Calculated properties

We ran r²SCAN on Sc3AgZn8 (P3m1, no. 156) and found that its density of electronic states at εF is 0.56 per eV per atom. When La3Zn3Ga2 (Cmcm) is calculated with r²SCAN, the elastic stiffness C44 is 20.0 GPa, the elastic stiffness C55 is 50.3 GPa and the elastic stiffness C66 is 29.5 GPa.